According to HSE06 ΔSCF on r2SCAN+rVV10 geometries, a P atom (bonded to 3 H, and to Hf of the surface) of intact adsorbed PH3 on pristine (001) facet of m-HfO2 (coverage 0.95 per nm²) (remark: not checked against measurements; the surface is metastable, as it has a lower form) has a XPS chemical shift of P 2p3/2 vs. P bonded to 3 H in PH3(g) of 0.04 eV.